Calculated properties

When an O atom (bonded to 1 In and 2 Ga; 3.84 Å from the defect) at an O vacancy holding two H (charge +2; as one H on metal and a hydroxyl; the missing O was bonded to 1 In, 1 Ga and 1 Zn; nearest metals In at 2.0 Å, Ga at 2.0 Å, Zn at 2.5 Å, Zn at 2.9 Å and Ga at 2.9 Å) in amorphous InGaZnO4 quenched at 3 K/ps is calculated with r2SCAN (remark: not checked against measurements; a learned potential made the glass; without the cell's charged background, about 0.2 eV higher per unit of positive charge; with the core hole its sign may differ), the initial-state O 1s binding-energy shift (relative to its element's mean in the defect-free film) is 0.39 eV and the initial-state O 1s binding-energy shift (relative to the same atom without the defect) is 0.13 eV.